amorphous InGaZnO4 of low density (5.24 g/cm³), O atom (bonded to 2 In and 2 Zn at 1.89 to 2.19 Å), defect-free, quenched sample 8 by LAK on r2SCAN geometries (remark: such values missed their lab check; a learned potential made the glass; the sign means little, as η is near 1) => C_Q(¹⁷O) 1.60 MHz
ε-dititanium nitride, (101) single crystal, in-plane transport perpendicular to [010], fully diffuse surface scattering (p = 0) by r2SCAN + a Boltzmann size-effect model (remark: not checked against measurements; its bulk resistivity comes from a calculation that missed its lab check) => line resistivity at 295 K (5 nm CD, aspect ratio 1) 66.4 μΩ·cm, line resistivity at 295 K (10 nm CD, aspect ratio 1) 47.7 μΩ·cm, line resistivity at 295 K (20 nm CD, aspect ratio 1) 38.7 μΩ·cm
reaction MoCl5(g) + 5/2 CH3OH(g) → Mo(s) + 5/2 HCHO(g) + 5 HCl(g) by rev-vdW-DF2 (remark: this method missed its lab check, putting depositions too far uphill) => reaction energy (electronic) 3.58 eV, ΔrG at 200 °C, pi = 1 bar for every gas 0.43 eV, ΔrG at 300 °C, pi = 1 bar for every gas -0.09 eV, ΔrG at 400 °C, pi = 1 bar for every gas -0.61 eV
Al0.83Sc0.17N with 2.08% cation-site Y doping in the layered-hexagonal (h-BN-type) phase, layers held planar, σ = 0, single SQS configuration, Al39Sc8YN48 by DFT-LDA (remark: not checked against measurements) => a-axis length 3.359 Å, lattice constant c 4.187 Å
gaseous SiH(SMe2), name: (dimethyl sulfide)hydridosilicon by ωB97M-V//ωB97X-D3(BJ) (remark: not checked against measurements) => EA_adiab 0.45 eV
surface-bound SiH2I2 on (210)-oriented TiSi (silicon termination, axial lengths b < c < a) by RPBE//rev-vdW-DF2 (remark: the same calculation in rev-vdW-DF2 missed its lab check; some starts fell apart, so it may be short-lived) => adsorption energy (negative values indicate binding) -0.77 eV, formation energy w.r.t. HI(g) + SiH4(g) + H2(g) -1.99 eV
aluminium nitride in P6_3mc, ordered alloy with Ga substituting for 1 of 8 Al atoms, wurtzite-type, uncharged Al7GaN8 cell in space group P3m1, [0001] tensile loading with all other stresses relaxed to zero by DFT (r2SCAN) => ε_trans along [2-1-10] at ε_axial = +15% -1.3 %, ε_trans along [2-1-10] at ε_axial = +16.2% -1.2 %, ε_trans along [2-1-10] at ε_axial = +17.5% -1.1 %
Ru(0001)-(2×2) with 0.25 ML of O in hcp sites, W atom (in Cl3OW; bonded to O and 3 Cl, and to O and Ru of the surface) of reacted WOCl4 (split into Cl3OW (on O and Ru) and Cl (on Ru)), coverage 0.99 × 10¹⁴ cm⁻² by RPBE ΔSCF on r2SCAN+rVV10 geometries (remark: its lab check passed, but had no case like this; its calibration, in a metal, may not carry over; other products may be lower; less sure for a transition metal in a compound) => W 4f7/2 core-level binding energy (CLBE, Fermi-level reference, aligned to one measured peak) 32.70 eV
an isolated pair of neutral Na and Y atoms, lowest electronic state found, relative to the separate atoms by scalar-relativistic CCSD(T) (remark: not checked against measurements) => interaction energy at a separation of 2.2 Å 1.672 eV, interaction energy at a separation of 2.4 Å 0.953 eV, interaction energy at a separation of 2.6 Å 0.543 eV, interaction energy at a separation of 2.8 Å 0.122 eV, interaction energy at a separation of 3 Å -0.092 eV
GaN(0001) with 3/4 ML OH and 1/4 ML H2O on the top-layer Ga atoms, reaction OH* + BuSH → SBu* + H2O (BuSH = butanethiol), slab cell with a surface area of 1.05 nm² by HSE06-D3(BJ)//r2SCAN+rVV10 (remark: r2SCAN+rVV10 missed its lab check on barriers; a lower path may exist; other bonds change too; the polar slab has an unscreened field; the slab has a lower form) => activation barrier from the adsorbed state 1.10 eV, transition-state energy relative to the separated reactants 0.43 eV
amorphous phase of In-Ga-Zn-O with 3:1:2 cation stoichiometry, In atom (with a share of the trapped electrons; neighbours O at 2.18, 2.21, 2.27, 2.29 and 2.33 Å; nearest metal In at 2.88 Å; 3.69 Å from the defect) at interstitial H (charge -1; as a hydroxyl; nearest metals Zn at 2.3 Å, Zn at 2.5 Å, In at 2.8 Å, In at 2.8 Å and Zn at 2.9 Å) by DFT (r2SCAN) (remark: not checked against measurements; a learned potential made the glass; it may ionize in a larger cell; metals trap two of the electrons, and in HSE06 such forms are almost never as stable as charge +1; without the cell's charged background, about 0.2 eV higher per unit of positive charge; with the core hole its sign may differ) => initial-state In 1s core-level binding energy shift relative to the In average in the defect-free film -0.06 eV, ΔEB(In 1s, initial state) with respect to the same site in the defect-free cell -0.08 eV
pair of neutral Li and Ru atoms in vacuum, lowest-lying state found, measured from the free-atom dissociation limit by scalar-relativistic MP2 (remark: not checked against measurements) => interaction energy at a separation of 1.4 Å 3.436 eV, interaction energy at a separation of 1.5 Å 1.992 eV, interaction energy at a separation of 1.6 Å 1.064 eV, interaction energy at a separation of 1.8 Å -0.124 eV, interaction energy at a separation of 2 Å -0.905 eV
amorphous phase of In-Ga-Zn-O with 3:2:1 cation stoichiometry, O atom (bonded to 3 Ga; to 1 In and 2 Ga without the defect; 3.52 Å from the defect) at interstitial H (charge -1; as a hydroxyl; nearest metals In at 2.6 Å, In at 2.7 Å, In at 2.9 Å, In at 2.9 Å and Ga at 3.2 Å) by HSE06 on r2SCAN geometries (remark: such values missed their lab check; a learned potential made the glass; it may ionize in a larger cell; metals trap two of the electrons, and in HSE06 such forms are almost never as stable as charge +1; the sign means little, as η is near 1) => C_Q(¹⁷O) -2.63 MHz
adsorbed B2H6 on clean TiN(100), molecularly adsorbed at 0.86 per nm² by r2SCAN+rVV10 (remark: this method missed its lab check) => E_ads (negative for stable adsorption) -0.53 eV
amorphous phase of In-Ga-Zn-O with 10:1:1 cation stoichiometry, O atom (bonded to 4 In at 2.08 to 2.48 Å), defect-free, melt-quenched sample 3 by DFT (r2SCAN) (remark: such values missed their lab check; a learned potential made the glass) => C_Q(¹⁷O) -3.09 MHz, EFG tensor asymmetry 0.65
gaseous W(O)H⁻, anion of: hydridooxotungsten by ωB97M-V//ωB97X-D3(BJ) => 2S+1 (ground state) 3